Within r2SCAN+rVV10 with HSE06 band edges, the Pm-3m MgAg(100)/P-42m AgIn5Se8(001) interface (remark: this method failed a lab check: a barrier's change between two metals on one substrate) is found to have an n-type barrier height of 0.37 eV and a p-type barrier height of 0.82 eV.
F-43m ZnSe(110) on P42/mnm GeO2(110) was studied in r2SCAN+rVV10, where its work per unit area to separate the interface into two free surfaces equals 0.31 J/m², its minimum interfacial distance equals 2.11 Å and its interfacial dipole energy equals 0.03 eV.
Within r2SCAN+rVV10, Pnnm copper diselenide (001) grown on P-3m1 CaZn2P2(10-11) is found to have a minimum interfacial distance of 2.55 Å and an interfacial dipole energy of 0.97 eV.
a P-3m1 SrZn2P2(0001)/Fm-3m lithium oxide (111) stack was studied in r2SCAN+rVV10 with HSE06 band edges, where its barrier height for holes going from SrZn2P2 to Li2O equals 2.55 eV and its barrier height for electrons going from Li2O to SrZn2P2 equals -2.67 eV.